Simulation summary

DFT-PBEsol run on Ir (iridium) (Fm-3m), interstitial C at the 1/2⟨110⟩ 60° dislocation, b = 1/2⟨110⟩, line direction ⟨110⟩, slip plane (111), defect spacing of 8.1 Å along the line (remark: the same calculation in r2SCAN missed its lab check in other metals) finished: E_b to the dislocation, positive if attractive = 1.34 eV
DFT-r2SCAN run on SiC (silicon carbide) (P63mc), Al on Si's site at the Si core of the basal 30° Shockley partial, 4H polytype, Burgers vector 1/3⟨1-100⟩, line along ⟨11-20⟩, glide plane (0001), core structure: glide set, with its core atoms paired along the line, one defect per 12.3 Å of line (remark: this method missed its lab check in Si) finished: binding energy to the dislocation (positive = attractive) at a Fermi level 0.44 eV above the VBM = 1.42 eV, binding energy to the dislocation (positive = attractive) at a Fermi level 2.44 eV above the VBM = 0.35 eV
DFT-r2SCAN run on Si (silicon) (Fd-3m), interstitial Ti at the Frank partial of interstitial type, Burgers vector 1/3⟨111⟩, line along ⟨110⟩, fault plane (111), core structure: 5/7 ring, with every atom fourfold, one defect per 15.4 Å of line (remark: this method missed its lab check) finished: E_b to the dislocation (q = +1, E_b > 0 attractive) = 0.61 eV, E_b to the dislocation (q = 0, E_b > 0 attractive) = 0.97 eV
RPBE on PBEsol geometries run on Al (aluminum) (Fm-3m), Re on Al's site at the 1/2⟨110⟩ edge dislocation, b = 1/2⟨110⟩, line direction ⟨112⟩, slip plane (111), defect spacing of 9.8 Å along the line (remark: the same calculation in r2SCAN missed its lab check) finished: E_b to the dislocation, positive if attractive = 0.07 eV